Simulation summary

r2SCAN+rVV10 run on Nb5KTe8 (C2/m, monoclinic), (20-1)-oriented surface finished: specific surface energy = 0.3 J/m2
r²SCAN run on Al2CoHf (Cmcm, orthorhombic), (010)-oriented surface, spin-restricted finished: specific surface energy = 2.1 J/m2
r²SCAN run on HfZrTaW3 (R3m), (21-31) surface finished: specific surface energy = 3.1 J/m2
r2SCAN+rVV10 run on In4HgTe3 (C2/m, monoclinic), (201)-oriented surface finished: specific surface energy = 0.3 J/m2
r2SCAN+rVV10 run on InY5Se4 (I4/m, tetragonal), (001)-oriented surface finished: specific surface energy = 0.8 J/m2
r2SCAN+U run on double perovskite MnMgLa2O6, (112)-oriented surface finished: specific surface energy = 1.4 J/m2
r²SCAN run on Ta3Ti5Ba3NaO21 (Cmc2_1, orthorhombic), (101)-oriented surface finished: specific surface energy = 1.0 J/m2
r2SCAN+rVV10 run on Y2CaGe4O12 (P4/nbm, tetragonal), (221)-oriented surface finished: specific surface energy = 1.4 J/m2
r2SCAN+rVV10 run on rock-salt mercury telluride, (331)-oriented surface finished: specific surface energy = 0.3 J/m2
r2SCAN+rVV10 run on SnCaBa (Pnma, orthorhombic), (112)-oriented surface finished: specific surface energy = 0.8 J/m2
r²SCAN run on AlZn2CuS4 (I-42m, tetragonal), (101)-oriented surface finished: specific surface energy = 0.6 J/m2
r²SCAN run on Sc5O (C2/c, monoclinic), (10-2)-oriented surface finished: specific surface energy = 1.3 J/m2
r²SCAN run on ZnBeGe2As4 (I-4, tetragonal), (114)-oriented surface (remark: may be polar) finished: specific surface energy = 0.9 J/m2
r²SCAN run on ThK4O4 (C2/m, monoclinic), (001)-oriented surface finished: specific surface energy = 0.2 J/m2
r2SCAN+rVV10 run on Ga4GeAs2Te (I-42m), (103) surface finished: specific surface energy = 0.8 J/m2
r²SCAN run on ScTi2N (Cmmm), (100) surface finished: specific surface energy = 1.7 J/m2
r²SCAN run on Cr2Ta (P6_3/mmc, hexagonal), (0001)-oriented surface, spin-restricted finished: specific surface energy = 3.7 J/m2
r²SCAN run on Ni6Ti7 (R-3m, rhombohedral), (11-26)-oriented surface finished: specific surface energy = 2.3 J/m2
r²SCAN run on UIr2Si2 (I4/mmm), (104) surface finished: specific surface energy = 1.9 J/m2
r²SCAN run on CaBeGe (P-6m2), (10-12) surface finished: specific surface energy = 1.2 J/m2
r²SCAN run on Al2BaSb2O7 (R32, rhombohedral), (0001)-oriented surface finished: specific surface energy = 0.7 J/m2
r²SCAN run on Os4Sc11 (Fm-3m, cubic), (111)-oriented surface finished: specific surface energy = 1.5 J/m2
r²SCAN run on ZnHg2S3 (Cc, monoclinic), (010)-oriented surface finished: specific surface energy = 0.3 J/m2
r²SCAN run on Nb2SrBa3O9 (P6_3/m, hexagonal), (10-13)-oriented surface (remark: may be polar) finished: specific surface energy = 1.0 J/m2
r2SCAN+rVV10 run on Y5Se4S (I4/mmm), (001) surface finished: specific surface energy = 0.6 J/m2
r²SCAN run on omega-Al7Cu2Ir, (110)-oriented surface finished: specific surface energy = 1.5 J/m2
r²SCAN run on rhombohedral lanthanum aluminate (R-3c, rhombohedral), (10-14)-oriented surface finished: specific surface energy = 1.5 J/m2
r2SCAN+U run on CrMgBaF7 (P2_1/c, monoclinic), (10-2)-oriented surface finished: specific surface energy = 0.6 J/m2
r²SCAN run on CsCl-type ruthenium monosilicide (Pm-3m, cubic), (110)-oriented surface finished: specific surface energy = 1.7 J/m2
r²SCAN run on CdAg2SiSe3S (Cm, monoclinic), (001)-oriented surface (remark: may be polar) finished: specific surface energy = 1.0 J/m2
GGA-PBEsol run on Co3Tb2Ge5 (Ibam, orthorhombic), (011)-oriented surface finished: specific surface energy = 1.5 J/m2
r²SCAN run on Hf2ZnN (Cmcm), (041) surface finished: specific surface energy = 2.1 J/m2